Simulation summary

[SevenNet-l3i5 (machine-learned potential)] rhombohedral Au4Cu in R-3m, No. 166, (10-11)-oriented surface, 10.1 Å slab: E_surf = 0.89 J/m2; vs expt.: Cu0.2Au0.8 (alloy): mean surface energy = 1.14 J/m² (1123 K)
[r²SCAN+rVV10] monoclinic YScSiO5 in C2, No. 5, neutral missing oxygen atom (v_{O}) (site 9 of 10), 32-atom cell, chemical potentials of the pure elements (remark: doubtful: it includes the strain energy of another functional's geometry): formation enthalpy = 6.26 eV
[PBE] Hf3TiC2N2 in P4mm, (110) surface, 9.1 Å film: average nearest-neighbor distance = 2.159 angstrom, extent of the slab's atomic coordinates along the surface normal = 7.057 angstrom, separation of the closest pair of atoms = 1.989 angstrom
[WC] trigonal HfSnS4 in P-3m1, No. 164, bismuth on the tin site (Bi_{Sn}), substitution level 1/4 (remark: doubtful): net magnetic moment of the simulation cell (spin only) = 0.010 μ_B, maximum atom-resolved spin moment = 0.002 μ_B